First-principles data

With GGA-PBEsol, we obtain for Mo2RhNi [Pmmm] a bulk modulus B0 of 279 GPa.